r²SCAN+D3(BJ) predicts that BaIrSnGe (space group P4/nmm) has a density of states within about 0.2 eV of the Fermi level of 0.364 states/eV per atom. HSE predicts that the (100) surface of CeRh2Ge2 (space group I4/mmm) (8.2 Å film) has a calculated band gap of 0.00 eV. r²SCAN gives the (001) surface of PdNi2P (space group Cmcm) (6.5 Å film) a surface energy of 2.02 J/m². HSE predicts that the Sb_Se defect (site 2 of 2) in a sheet of Mo4S5Se2Te (substitution level 1/8) has a lattice constant a of 3.220 Å, a lattice constant b of 11.15 Å, a height between the outermost atoms of 3.693 Å, a mean distance from the doped site to its 3 nearest neighbours of 2.772 Å and a change in area per atom of -0.054 %. LDA predicts that monoclinic PtZrSSe3 (space group Pm) (remark: doubtful: it includes the strain energy of another functional's geometry) has a formation energy of -0.87 eV per atom. r²SCAN predicts that the Sn_Ga defect (4-fold site) in trigonal Al4Ga2N3P3 (space group P3m1) (substitution level 1/8) has a lattice constant a of 3.514 Å, a lattice constant c of 17.22 Å, a mean distance from the doped site to its 4 nearest neighbours of 2.425 Å and a change in volume per atom of 1.386 %. GGA-PBEsol predicts that the (100) surface of orthorhombic MnInF3 (space group Ama2) (8.1 Å thick film) (remark: not the ground state) has an electron affinity of 3.05 eV. optB88-vdW gives Mg3PdGa (space group Pmmn) a density of states within about 0.4 eV of the Fermi level of 0.361 states/eV per atom. OFR2 gives tetragonal Sn2Pd9Pt (space group P4/mmm) a density of states within about 0.4 eV of the Fermi level of 0.918 states/eV per atom. GGA-PBEsol predicts that a (110) film of MgAgBi (about 12 Å thick, with Au for the outermost Ag) has a density of states within about 0.2 eV of the Fermi level of 0.273 states/eV per atom. LDA gives monoclinic V3Se2S2 (space group Cm) a magnetic moment of 0.28 μB per atom. HSE gives the (010) surface of Ru2AgCu3 (space group Amm2) (3.8 Å film) a density of states within about 0.2 eV of the Fermi level of 0.511 states/eV per atom. r²SCAN+SOC gives the Hg_In defect (next to 3 In and 6 La) in trigonal In4Co2La3 (space group P3) (substitution level 1/12) a substitution energy of -0.32 eV. BLYP predicts that the (110) surface of Sc2NbZn (space group P4/mmm) (6.5 Å film) (remark: doubtful: it includes the strain energy of another functional's geometry) has a surface energy of 1.07 J/m². r²SCAN+D3(BJ) gives the Zr_Ta defect in rhombohedral TaBi2NaO6 (space group R3) (substitution level 1/4) a calculated widest gap near the Fermi level of 2.933 eV and a calculated gap between filled and empty levels of 0.401 eV. PET-OMat-S (machine-learned potential) predicts that monoclinic PtPdMn2Te8 (space group C2/m) has a formation energy of -0.30 eV per atom.